DFT results

| Crystal | Method | Remark | Activation enthalpy at 298 K (one step) [kJ/mol] |
|---|---|---|---|
| gas-phase reaction W(OtBu)5 → W(OH)(OtBu)4 + Me2C=CH2 | ωB97M(2)//ωB97M-V | not checked against measurements; the functionals disagree widely | 168.1 |